First-principles data

wurtzite AlN (P63mc), Mn on Al's site, charge 0, spin 2, about C3v symmetry, nucleus: N with 1 Mn at 1.91 Å and 3 Al at 1.91 Å, 1.91 Å from the atom with the most spin / r²SCAN on HSE06 geometries / ¹⁴N nuclear quadrupole coupling constant 1.79 MHz / local spin population from Voronoi analysis -0.045 electrons
wurtzite gallium mononitride, Ca-Al pair (Ca_Ga–Al_Ga), charge +1, spin 1, about C1 symmetry, nucleus: N with 3 Ga at 1.96 to 1.98 Å and 1 Ca at 2.27 Å, with the most spin / r²SCAN on HSE06 geometries / ¹⁴N nuclear quadrupole coupling constant 2.34 MHz / local spin population from Voronoi analysis 0.584 electrons